First-principles data

[PBEsol] FeCo2Ni9 [P4/mmm], at 4 GPa: near-Fermi-level density of states (DOS, window half-width ≈ 0.4 eV) = 1.223 states/eV per atom, spin polarization around the Fermi energy = -68.29 %, G_VRH = 118.6 GPa, VRH Young's modulus = 307.8 GPa, elastic tensor component C11 = 348.1 GPa, elastic tensor component C12 = 205.5 GPa
[HSE06] Ni₈AuCuSn₂ [No. 156]: near-Fermi-level density of states (DOS, window half-width ≈ 0.4 eV) = 0.493 states/eV per atom